DFT results

crystal, space group, case, theory, result, measured
TiHfPbCaO₆, Pm, -, DFT (PBEsol), enthalpy of formation -2.84 eV/atom, -
FeMoSi2, P21, "(001) surface, 4.7 Å film", DFT (PBEsol), net spin moment 0.63 μ_B/atom, -
Ag3Ga, Pm-3m, "Al substituting for Ga, 1 in 8", MACE-MPA-0 (machine-learned potential), substitutional energy -0.13 eV, -
(010) SnS surface, Pnma, t_film = 8.1 Å, HSE06@PBE, theoretical band-gap energy 1.67 eV, bulk SnS (Pnma): band gap = 1.1 eV